MACE-MPA-0 (machine-learned potential) run on Co₃Pt₄Ni (I4/mmm, tetragonal) finished: bulk modulus = 233 GPa
r²SCAN run on Ba3Sr2Pt, (100) film, about 9 Å thick (on the ordered crystal's own axes), with Rb for the outermost Ba finished: work function = 2.2 eV
r²SCAN run on Mn₃Au₄(110) surface (I4/mmm, tetragonal), 7.0 Å slab (remark: not the ground state) finished: work function = 4.5 eV
HSE06 run on Cd₅Se₄Te(100) surface (I4̄, tetragonal), 4.9 Å slab finished: mean distance to the nearest neighbour = 2.544 Å, distance between the film's outermost nuclei = 4.101 Å, shortest distance between two atoms = 2.478 Å
PET-OMat-S (machine-learned potential) run on Sr₄NiS₆ (R3̄c, rhombohedral) finished: bulk modulus = 44 GPa
rev-vdW-DF2 run on Pd₁₀Sn₂Te₃Se (Amm2, orthorhombic) finished: density of states within about 0.4 eV of the Fermi level = 0.432 states/eV per atom, energy of mixing from Pd5SnTe2 and Pd5SnSe2 in the I4/mmm structure = -0.243 meV/atom
TASK run on Mg2GeO4 (I41/amd), Ti substituting for Ge, 1 in 4 finished: calculated widest gap near the Fermi level = 5.449 eV, calculated gap between filled and empty levels = 5.449 eV [measured: Mg2GeO4 (spinel, Fd-3m): optical gap = 5.1 eV (film, spectroscopic ellipsometry)]
HSE06 run on Pd₅ZnBi (P4/mmm, tetragonal) finished: density of states within about 0.4 eV of the Fermi level = 0.316 states/eV per atom